According to r²SCAN molecular dynamics, a recoiling O atom in MgO [Fm-3m] (bonded to 6 Mg, 184-atom cell at 0 K, kicked about 3° off [211], 33° from pointing at a bonded neighbour, on a line that passes 1.1 Å from the Mg atom 1.8 Å ahead, one trajectory after a recoil of 42.8 eV) has a time to peak potential energy of 62.4 fs, a distance between the recoiling atom and its original site at the time of maximum PE of 2.95 Å, a shortest Mg-Mg interatomic distance in the supercell during the trajectory of 1.74 Å, a Mg–O distance of closest approach in the simulation cell of 1.20 Å and a shortest O-O interatomic distance in the supercell during the trajectory of 1.20 Å.

According to harmonic transition-state theory on RPBE//rev-vdW-DF2, the reaction Mo(PhEt)2* → Mo(PhEt)* + PhEt* on Mo(111) (PhEt: ethylbenzene) has a log10 of the reverse rate constant in s⁻¹ at 300 °C, per site at unit coverages of -16.1 and a log10 of the reaction probability per incident gas molecule at 300 °C of -7.7.

At the r²SCAN level, non-centrosymmetric orthorhombic Pca21 ZrO2 co-substituted with N on 3.12% of the anion positions and F on 3.12% of the anion positions (stress-free conditions, Zr32O60N2F2 computational cell, 32 formula units reversing polarization by the lowest-barrier unconstrained path located) (remark: not checked against measurements; its saddle is one of uniform reversal) shows a switching barrier Eb of 43.1 meV per formula unit.

At the HISS level, a Ru interstitial (Ru_i) in 4H-SiC (M_tot = 1 μ_B at q = +1, M_tot = 0 μ_B at q = 0, metastable state at q = 0) (remark: one charge is never the lowest (negative U); this method missed its lab check) shows a charge-state transition level (+/0) referenced to the VBM of 3.10 eV and a charge-state transition level (+/0) under the CBM of 0.58 eV.

According to LAK on r²SCAN geometries, an In atom (bonded to 5 O; to 6 O without the defect; 2.18 Å from the defect) at an O vacancy (charge 0; the missing O was bonded to 3 In and 1 Zn; nearest metals In at 2.2 Å, In at 2.3 Å, Zn at 2.4 Å, Zn at 3.2 Å and Zn at 3.2 Å) in amorphous oxide with a metal composition of In:Ga:Zn = 2:1:3 (remark: such values missed their lab check, which had only other elements; a learned potential made the glass; it may ionize in a larger cell; includes a lasting rearrangement of the glass) has a ¹¹⁵In quadrupolar coupling constant C_Q of 182 MHz.

At the transition-state theory on HSE06-D3(BJ)//r²SCAN+rVV10 level, the etch step (*O)3Si(OH) + HF(g) + HF(g) → (*O)2SiF(OH) + *OH + HF(g) (HF breaking the Si-O back bond, with a second HF as the proton's relay) on amorphous SiO2 with 2.1 OSiMe3 and 2.1 OH per nm² (at the Si that starts bonded to O at 1.60, O at 1.61, O at 1.62 and O at 1.65 Å, whose 1.60 Å bond breaks, 1.45 nm² cell) (remark: r2SCAN+rVV10 missed its lab check on barriers; a higher saddle may lie on the way; one patch of a glass that a learned potential made; one site of one small amorphous model; the products lie above the transition state) shows a log₁₀[k(25 °C)/s⁻¹] for reaction from the adsorbed complex of -14.1, a log₁₀[k(250 °C)/s⁻¹] for reaction from the adsorbed complex of -3.4 and a log₁₀[k(600 °C)/s⁻¹] for reaction from the adsorbed complex of 2.2.

According to DD-RSH-CAM, interstitial C in orthorhombic YF3 [Pnma] (remark: this charge state isn't settled) has a shortest C–F bond length, q = +4 of 1.27 Å, a shortest C–F bond length, q = +2 of 1.37 Å, a shortest C–F bond length, q = -1 of 1.46 Å and a shortest C–Y bond length, q = -4 of 2.21 Å.

At the r²SCAN+rVV10 level, a surface Co atom (bonded to 9 Co, and to O of the adsorbate; 0.2 Å above the adsorbate-free surface's top heavy atom) beside intact adsorbed BuOH on bare Co(0001) (coverage 1.19 per nm²) shows a shortest Co–Co bond length of 2.48 Å, a largest bonded Co–Co distance of 2.50 Å and a Co–O(ads) bond length of 2.12 Å.